Simulation summary

According to rev-vdW-DF2//r²SCAN+rVV10, the removal of one surface atom as SiCl2(g) on Si(100)-(2×1), with one OH and one H on each dimer, and every OH on the same side of the row, after replacing 2.5 OH per nm² by Cl (1.18 nm² cell) (remark: not checked against measurements; an upper bound) has a removal energy of the most easily removed site found, with surface species providing any ligands of 5.04 eV.

At the r²SCAN+rVV10 level, the removal of one surface atom as ZnF2(g) on initially pristine wurtzite-phase ZnO (10-10) after 1 O → 2 F exchange at 0.7 O per nm² (1.34 nm² supercell) (remark: not checked against measurements; an upper bound) shows a removal energy of the most easily removed site found, with surface species providing any ligands of 4.42 eV.

At the rev-vdW-DF2//r²SCAN+rVV10 level, the removal of one surface atom as NH3(g) on clean (10-10) surface of AlN following HBr adsorption to a coverage of 6.5 molecules/nm² (0.93 nm² supercell) (remark: not checked against measurements; an upper bound) shows a removal energy of the most easily removed site found, with surface species providing any ligands of 3.56 eV.

According to HSE06//r²SCAN+rVV10, the removal of one surface atom as SiBr(g) on initially bare Si0.5Ge0.5(100), with buckled dimers (p(2×2)), after adsorbing 3.3 Br per nm² (1.23 nm² cell) (remark: not checked against measurements; an upper bound; one random arrangement of the alloy) has a removal energy of the most easily removed site found, with surface species providing any ligands of 4.57 eV.

According to r²SCAN+rVV10, the removal of one surface atom as AlI3(g) on initially bare Al(111), after adsorbing 7.3 I per nm² (0.83 nm² cell) (remark: not checked against measurements; a rebuilt layer, which a real surface needn't reach; an upper bound) has a removal energy of the most easily removed site found, with surface species providing any ligands of 1.21 eV.

At the r²SCAN+rVV10 level, the removal of one surface atom as TiCl4(g) on TiN(111), with a full layer of O in the places of the next N, after adsorbing 19.4 Cl per nm² (0.93 nm² cell) (remark: not checked against measurements; a rebuilt layer, which a real surface needn't reach; an upper bound) shows a removal energy of the most easily removed site found, with surface species providing any ligands of 2.66 eV.

According to r²SCAN+rVV10, the removal of one surface atom as CuF2(g) on F-adsorbed Cu(110) (θ = 16.7 F/nm², initially adsorbate-free surface) (0.72 nm² supercell) (remark: not checked against measurements; a rebuilt layer, which a real surface needn't reach; an upper bound) has a removal energy of the most easily removed site found, with surface species providing any ligands of 3.25 eV.

At the r²SCAN+rVV10 level, the removal of one surface atom as GaCl3(g) on InGaZnO4 (amorphous, initially bare) after 2-for-1 substitution of Cl for O at 1.7 O sites per square nanometer (1.16 nm² supercell) (remark: not checked against measurements; an upper bound; one patch of a glass that a learned potential made) shows a removal energy of the most easily removed site found, with surface species providing any ligands of 5.23 eV.

According to HSE06//r²SCAN+rVV10, the removal of one surface atom as HfF4(g) on initially bare monoclinic HfO2(-111), after adsorbing 6.9 HF per nm² (1.31 nm² cell) (remark: not checked against measurements; a rebuilt layer, which a real surface needn't reach; an upper bound) has a removal energy of the most easily removed site found, with surface species providing any ligands of 5.64 eV.

According to RPBE//r²SCAN+rVV10, the removal of one surface atom as SiF4(g) on HF-adsorbed α-quartz SiO2(0001) (4.9 molecules/nm², initially bare with Si–O–Si termination) (1.44 nm² supercell) (remark: not checked against measurements; a rebuilt layer, which a real surface needn't reach; an upper bound) has a removal energy of the most easily removed site found, with surface species providing any ligands of 5.99 eV.

According to HSE06//r²SCAN+rVV10, the removal of one surface atom as H2O(g) on originally adsorbate-free (101) facet of anatase TiO2 after an uptake of 7.8 HF per nm² (1.16 nm² supercell) (remark: not checked against measurements; a rebuilt layer, which a real surface needn't reach; an upper bound) has a removal energy of the most easily removed site found, with surface species providing any ligands of 0.66 eV.

At the r²SCAN+rVV10 level, the removal of one surface atom as AlCl3(g) on rearranged form of amorphous Al2O3 with OH, after adsorbing 7.2 HCl per nm² (1.11 nm² cell) (remark: not checked against measurements; a rebuilt layer, which a real surface needn't reach; an upper bound; one patch of a glass that a learned potential made) shows a removal energy of the most easily removed site found, with surface species providing any ligands of 2.54 eV.

According to r²SCAN+rVV10, the removal of one surface atom as SiBr4(g) on β-Si3N4(0001) carrying NH2 at 6.0 per nm² and NH at 6.0 per nm², with 6.0 NH2 per nm² converted to Br (1.50 nm² supercell) (remark: not checked against measurements; an upper bound) has a removal energy of the most easily removed site found, with surface species providing any ligands of 8.33 eV.

According to r²SCAN+rVV10, the removal of one surface atom as W(g) on O-adsorbed W(110) (θ = 1.2 O/nm², initially adsorbate-free surface) (0.85 nm² supercell) (remark: not checked against measurements; an upper bound) has a removal energy of the most easily removed site found, with surface species providing any ligands of 9.70 eV.